{"formula": "NbSi2", "sg": "P6_222, no. 180", "case": "sodium impurity atoms dissolved, Δμi ≤ 0 and vacancy E_f ≥ 0 as the only bounds on the rich limits, no limits from other compounds", "xc": "optB86b-vdW on r2SCAN geometries", "remark": "the same calculation in r2SCAN missed its lab check", "equilibrium activation energy of diffusion by Si vacancies, from its most stable site (Nb-rich) [eV]": 2.36, "equilibrium activation energy of diffusion by Si vacancies, from its most stable site (Si-rich) [eV]": 3.96}
{"formula": "one additional Ir atom in an amorphous SiO2 network carrying one OH group per six Si atoms", "case": "charge state 0, averaged over the lowest-energy site in each cell", "xc": "r2SCAN", "remark": "this method missed its lab check; the glass is a bond-switching model", "distance from Ir to its nearest atom [Å]": 1.55}
{"formula": "free-standing (101) slab of polar orthorhombic (Pca21) Hf0.5Zr0.5O2 with 8 cation layers", "case": "polar axis c, Hf and Zr in alternate planes, with 1 × (O replaced by N on the positive face and O replaced by F on the negative face) per 37 Å² cell", "xc": "one-shot HSE06 on r2SCAN+rVV10 orbitals and geometries", "remark": "not checked against measurements; the bare film is only metastable", "energy change from the bare film (per pair of charges put on the faces, taking up HF and NH3 and giving off H2O, negative if favorable) [eV]": -0.374, "change in ionisation energy from the bare film (from the bulk band edge, mean of both faces) [eV]": 0.46}
{"formula": "extra hydrogen atom in an interstitial position near the SiO2/SiC(1-100) boundary (4H polytype)", "case": "1.7 Å inside a-SiO2 from interface 1, O coordination number 1 (q = +1) and 1 (q = -1)", "xc": "HSE06", "remark": "one site in one model; its rebonding leaves an atom further out short of a bond; involves a charge that breaks a bond of the interface's own; the H stays a proton, with its electrons on the stack's own atoms; this method missed its lab check", "effective correlation energy U (charge 0) [eV]": 0.88}